Simulation summary

MoIrO4 (P2_1) | r²SCAN | magnetic moment 0.0 μB per atom
strontium hexafluoroplumbate (R-3) | r²SCAN | magnetic moment 0.0 μB per atom